Simulation summary

compound  symmetry  theory  theoretical energy band gap [eV]
CsPbO2  C2  HSE06 with spin-orbit coupling  2.55